Within LAK on r²SCAN geometries, a Ga atom (bonded to 4 O; 3.70 Å from the defect) at an O vacancy holding one H (charge +1; as H on metal; the missing O was bonded to 3 Ga; nearest metals Ga at 1.8 Å, Ga at 2.3 Å, Ga at 3.1 Å, Zn at 3.1 Å and Ga at 3.5 Å) in amorphous Ga-Zn oxide (Ga:Zn = 5:1) (remark: such values missed their lab check; a learned potential made the glass) is found to have a quadrupole coupling C_Q of ⁷¹Ga of -18.4 MHz.
Within HSE06 on r²SCAN geometries, a Ga atom (bonded to 5 O; 2.42 Å from the defect) at interstitial H (charge -1; as a hydroxyl; nearest metals Ga at 2.4 Å, Ga at 2.7 Å, In at 2.8 Å, In at 3.0 Å and Ga at 3.1 Å) in amorphous mixed oxide of indium, gallium and zinc in the atomic proportions 1:4:1 (remark: such values missed their lab check; a learned potential made the glass; metals trap two of the electrons, and in HSE06 such forms are almost never as stable as charge +1) is found to have a quadrupole coupling C_Q of ⁷¹Ga of 12.5 MHz.
Within r²SCAN, a Ga atom (bonded to 4 O; 2.44 Å from the defect) at interstitial H (charge -1; as a hydroxyl; nearest metals Ga at 2.4 Å, In at 2.7 Å, Ga at 2.8 Å, Ga at 3.1 Å and Ga at 3.2 Å) in amorphous In-Ga-O with In:Ga = 1:2 (remark: such values missed their lab check; a learned potential made the glass; metals trap two of the electrons, and in HSE06 such forms are almost never as stable as charge +1; includes a lasting rearrangement of the glass) is found to have a quadrupole coupling C_Q of ⁷¹Ga of 11.8 MHz and a field-gradient asymmetry η of 0.69.
Within r²SCAN, a Ga atom (bonded to 4 O; 2.64 Å from the defect) at interstitial H (charge -1; as a hydroxyl; nearest metals Ga at 2.4 Å, Ga at 2.6 Å, Ga at 2.6 Å, Ga at 2.7 Å and Ga at 2.8 Å) in Ga<sub>2</sub>O<sub>3</sub> with an amorphous structure (remark: such values missed their lab check; a learned potential made the glass; metals trap two of the electrons; includes a lasting rearrangement of the glass) is found to have a quadrupole coupling C_Q of ⁷¹Ga of -7.9 MHz and a field-gradient asymmetry η of 0.62.
Within r²SCAN with semicore states, a Ga atom (bonded to 5 O at 1.90 to 2.02 Å) in amorphous In-Ga oxide (In:Ga = 1:5) (defect-free, quenched sample 5) (remark: such values missed their lab check; a learned potential made the glass) is found to have a quadrupole coupling C_Q of ⁷¹Ga of 15.7 MHz.
Within HSE06 on r²SCAN geometries, a Ga atom (bonded to 4 O; 2.87 Å from the defect) at an O vacancy holding one H (charge +1; as H on metal; the missing O was bonded to 1 Ga and 3 Zn; nearest metals Zn at 1.7 Å, Zn at 2.1 Å, Ga at 2.7 Å, Zn at 2.7 Å and Ga at 3.5 Å) in amorphous mixed oxide of indium, gallium and zinc in the atomic proportions 1:3:6 (remark: such values missed their lab check; a learned potential made the glass) is found to have a quadrupole coupling C_Q of ⁷¹Ga of 13.3 MHz.
A Ga atom (bonded to 5 O; 3.90 Å from the defect) at an O vacancy holding two H (charge 0; as two H on metals; the missing O was bonded to 2 Ga and 1 Zn; nearest metals Ga at 1.7 Å, Ga at 1.9 Å, Zn at 2.0 Å, Zn at 3.0 Å and Ga at 3.1 Å) in amorphous Ga-Zn oxide (Ga:Zn = 2:1) was studied in HSE06 on r²SCAN geometries (remark: such values missed their lab check; a learned potential made the glass), where its quadrupole coupling C_Q of ⁷¹Ga equals -14.3 MHz.
A Ga atom (bonded to 4 O; 3.07 Å from the defect) at an O vacancy (charge +2; the missing O was bonded to 2 In, 1 Ga and 1 Zn; nearest metals In at 2.5 Å, Zn at 2.5 Å, In at 2.6 Å, Ga at 3.1 Å and Ga at 3.1 Å) in amorphous mixed oxide of indium, gallium and zinc in the atomic proportions 3:2:1 was studied in r²SCAN (remark: such values missed their lab check; a learned potential made the glass), where its quadrupole coupling C_Q of ⁷¹Ga equals 22.1 MHz and its field-gradient asymmetry η equals 0.56.
A Ga atom (bonded to 4 O; 3.09 Å from the defect) at an O vacancy with one H 4.0 Å away (charge -1; as H on metal; the missing O was bonded to 1 Ga and 2 Zn; the metals nearest to the vacant site are Zn at 1.4 Å, Zn at 1.7 Å, Ga at 2.1 Å, Ga at 3.1 Å and Zn at 3.2 Å) in amorphous Ga-Zn-O with Ga:Zn = 1:2 was studied in r²SCAN (remark: such values missed their lab check; a learned potential made the glass; metals trap two of the electrons, and in HSE06 such forms are almost never as stable as charge +1), where its quadrupole coupling C_Q of ⁷¹Ga equals -4.9 MHz and its field-gradient asymmetry η equals 0.49.
A Ga atom (bonded to 4 O; 3.68 Å from the defect) at interstitial H (charge +1; as a hydroxyl; nearest metals Zn at 2.4 Å, Zn at 2.6 Å, Zn at 3.1 Å, Ga at 3.1 Å and Zn at 3.1 Å) in amorphous Ga-Zn-O with Ga:Zn = 1:5 was studied in LAK on r²SCAN geometries (remark: such values missed their lab check; a learned potential made the glass), where its quadrupole coupling C_Q of ⁷¹Ga equals -12.7 MHz.
A Ga atom (bonded to 5 O; 3.02 Å from the defect) at interstitial H (charge -1; as H on metal; nearest metals Ga at 1.7 Å, In at 1.9 Å, Ga at 2.8 Å, Ga at 3.0 Å and Ga at 3.0 Å) in amorphous mixed oxide of indium, gallium and zinc in the atomic proportions 2:3:1 was studied in r²SCAN (remark: such values missed their lab check; a learned potential made the glass; usually not the lowest form at this charge), where its quadrupole coupling C_Q of ⁷¹Ga equals -16.6 MHz and its field-gradient asymmetry η equals 0.85.
A Ga atom (bonded to 4 O at 1.82 to 1.86 Å) in amorphous Ga-Zn oxide (Ga:Zn = 1:1) (defect-free, quenched sample 4) was studied in LAK on r²SCAN geometries (remark: such values missed their lab check; a learned potential made the glass; the sign means little, as η is near 1), where its quadrupole coupling C_Q of ⁷¹Ga equals 9.9 MHz.